When C2H5 adsorbed on Rh(111) precovered with 1.9 (EtCp) per nm² (1.57 nm² cell) is calculated with r²SCAN+rVV10//rev-vdW-DF2 (remark: the same calculation in rev-vdW-DF2 missed its lab check on clean surfaces; the slab's lower magnetic state isn't used; the clean surface's cell may differ in width), the coverage-induced change in adsorption energy from the clean surface (positive if weaker) is 0.18 eV.
When SiH(CH3)3 adsorbed on the Mo(110) surface precovered with 4.5 × 10^14 N(CH3)2/cm² (simulation cell of 1.12 nm² in the surface plane) is calculated with r²SCAN+rVV10//rev-vdW-DF2 (remark: the same calculation in rev-vdW-DF2 missed its lab check on clean surfaces; an adsorbed state may be short-lived; it may split as it lands), the coverage-induced change in adsorption energy from the clean surface (positive if weaker) is 0.17 eV.
We ran r²SCAN+rVV10//rev-vdW-DF2 on SiH3CH3 adsorbed on Si-terminated C54-TiSi2(111) precovered with 17.6 Ti per nm² (1.36 nm² cell) (remark: the same calculation in rev-vdW-DF2 missed its lab check on clean surfaces; the program warned about an electronic state; an adsorbed state may be short-lived; it may split as it lands; it binds differently on the clean surface) and found that its coverage-induced change in adsorption energy from the clean surface (positive if weaker) is -1.90 eV.
We ran r²SCAN+rVV10//rev-vdW-DF2 on Si2H6 adsorbed on Ru/Si-terminated CsCl-type RuSi(110) precovered with 12.3 F per nm² (0.97 nm² cell) (remark: the same calculation in rev-vdW-DF2 missed its lab check on clean surfaces; the surface itself rearranges; the layer rearranges into a lower form than its reference; an adsorbed state may be short-lived; it may split as it lands; an adsorbate has partly split; the layer has a lower arrangement that the search missed; may include a further rebuilding of the surface; it binds differently on the clean surface) and found that its coverage-induced change in adsorption energy from the clean surface (positive if weaker) is 2.68 eV.
When SiH3SiHSiH3 adsorbate on the Si-terminated (011) surface of IrSi (axis setting b < a < c) precovered with 5.1 F atoms per nm² (simulation cell of 1.57 nm² in the surface plane) is calculated with RPBE//rev-vdW-DF2 (remark: the same calculation in rev-vdW-DF2 missed its lab check on clean surfaces; a bond is so stretched that an adsorbate may be little more than its pieces; an adsorbed state may be short-lived; an adsorbate has partly split), the coverage-induced change in adsorption energy from the clean surface (positive if weaker) is 0.49 eV.
When AlH3(N(CH3)3) adsorbed on Al-terminated RuAl(100) precovered with 2.5 Me-amd per nm² (1.61 nm² cell, Me-amd: N,N'-dimethylacetamidinate) is calculated with r²SCAN+rVV10//rev-vdW-DF2 (remark: the same calculation in rev-vdW-DF2 missed its lab check on clean surfaces; the clean surface's cell may differ in width), the coverage-induced change in adsorption energy from the clean surface (positive if weaker) is 0.55 eV.
When SiH3Cl* on acac-precovered NiSi(111) (mixed Ni–Si termination, 1.9 acac ligands/nm²) (1.54 nm² cell, acac: acetylacetonate) is calculated with RPBE//rev-vdW-DF2 (remark: the same calculation in rev-vdW-DF2 missed its lab check on clean surfaces; the clean surface's cell may differ in width), the coverage-induced change in adsorption energy from the clean surface (positive if weaker) is 0.05 eV.
We ran RPBE//rev-vdW-DF2 on Ti(N(CH3)2)2Cl2 adsorbed on Al-terminated γ-TiAl(110) precovered with 7.3 Cl per nm² (simulation cell of 1.37 nm² in the surface plane) (remark: the same calculation in rev-vdW-DF2 missed its lab check on clean surfaces; the surface itself rearranges; the layer rearranges into a lower form than its reference; the layer has a lower arrangement that the search missed; the search may have missed a lower arrangement of the layer; may include a further rebuilding of the surface; the layer is metastable; it binds differently on the clean surface) and found that its coverage-induced change in adsorption energy from the clean surface (positive if weaker) is 0.63 eV.
We ran r²SCAN+rVV10//rev-vdW-DF2 on H2O adsorbed on Ru(0001) precovered with 1.9 chd per nm² (1.59 nm² cell, chd: 1,3-cyclohexadiene) (remark: the same calculation in rev-vdW-DF2 missed its lab check on clean surfaces; the clean surface's cell may differ in width) and found that its coverage-induced change in adsorption energy from the clean surface (positive if weaker) is 0.10 eV.
We ran rev-vdW-DF2 on CH3-precovered (7.8 nm⁻²), Si-terminated NbSi2(10-12) with adsorbed Si2H6 (simulation cell of 1.53 nm² in the surface plane) (remark: this method missed its lab check on clean surfaces; the surface itself rearranges; an adsorbed state may be short-lived; it may split as it lands; may include a further rebuilding of the surface; it binds differently on the clean surface) and found that its coverage-induced change in adsorption energy from the clean surface (positive if weaker) is 0.70 eV.
We ran r²SCAN+rVV10//rev-vdW-DF2 on SiCl4 adsorbed on Co/Si-terminated CoSi(100) precovered with 1.9 (EtCp) per nm² (1.56 nm² cell) (remark: the same calculation in rev-vdW-DF2 missed its lab check on clean surfaces; the slab's lower magnetic state isn't used; the clean surface's cell may differ in width) and found that its coverage-induced change in adsorption energy from the clean surface (positive if weaker) is 0.14 eV.
We ran RPBE//rev-vdW-DF2 on Ir(acac)(CO)2 adsorbed on the (211) surface of Ir precovered by Si at 2.2 per nm² (1.82 nm² cell, acac: acetylacetonate) (remark: the same calculation in rev-vdW-DF2 missed its lab check on clean surfaces; it binds differently on the clean surface) and found that its coverage-induced change in adsorption energy from the clean surface (positive if weaker) is 1.05 eV.